ordered Hf0.5Zr0.5O2 [Pc], nearest-neighbor Sc_Hf–H_i pair, net spin 0 μB at charge 0 and 1 μB at charge -1 by HISS (remark: one charge is never the lowest (negative U); the host also self-traps holes; such values missed their lab check) -> emission FWHM at 0 K for hole capture in charge state -1 0.63 eV
HfO2 [Pca2_1], W_Hf, net spin 1 μB at charge +1 and 2 μB at charge 0 by HISS (remark: such values missed their lab check) -> 0 K emission peak width (FWHM) for capture of a CBM electron by the +1 charge state 0.58 eV, emission FWHM at 0 K for hole capture in charge state 0 0.56 eV
4H-SiC, nearest-neighbor B_C–V_Si pair, on the hexagonal site of C and the hexagonal site of Si, net spin 0 μB at charge +1 and 1 μB at charge 0 by HSE06 hybrid DFT (remark: one charge is never the lowest (negative U); the same atoms are lower as another defect; the spin is unsure; it has rearranged away from the named sites; such values missed their lab check) -> emission FWHM at 0 K for hole capture in charge state 0 0.39 eV
beta-Ga2O3, Sb_Ga, on the Ga site with 6 O neighbours at a mean 2.00 Å, net spin 1 μB at charge +1 and 0 μB at charge 0 by HISS (remark: one charge is never the lowest (negative U); the host also self-traps holes; such values missed their lab check) -> emission FWHM at 0 K for hole capture in charge state 0 0.59 eV